Computed values

Within RPBE, TaWMoAsP2 in Cm (remark: doubtful: it includes the strain energy of another functional's geometry) is found to have an energy of mixing from TaWMoP3 and TaWMoAs3 in the Amm2 structure of 19.37 meV/atom.
RePtS2Te2(110) surface in No. 44 (15.3-Å-thick slab) was studied in PBEsol, where its work function equals 5.03 eV.
A neutral scandium-on-yttrium antisite defect (Sc_Y) in YSc2InN4 in No. 25 (+2% biaxial strain in the (001) plane of the ordered structure, 32-atom supercell) was studied in PBE0, where its calculated widest gap near the Fermi level equals 2.505 eV and its calculated gap between filled and empty levels equals 2.505 eV.
Within PBEsol, TiNbP2(100) surface in No. 44 (6.6-Å-thick slab) (remark: doubtful: it includes the strain energy of another functional's geometry) is found to have a surface energy of 2.62 J/m².